Calculated properties

Formula	Space group	Functional	Result
Ag2CdS4	I41/a	DFT-LDA	formation energy -0.15 eV per atom
LaBiO2Br2	P4mm	hybrid DFT (HSE06)	electron effective mass 0.30 electron masses